DFT results

monoclinic HfO2 (space group P21/c), In on Hf's site next to S on O's site
functional: HSE
remark: In_Hf–S_O(+5) can rearrange into a lower defect; In_Hf–S_O(+5) may not be converged; the host may rearrange around S_O(+6); S_O(+6) may not be converged; a level of In_Hf–S_O may be missing
binding energy (positive if they attract) (In_Hf(-1) + S_O(+6) → In_Hf–S_O(+5)): 1.99 eV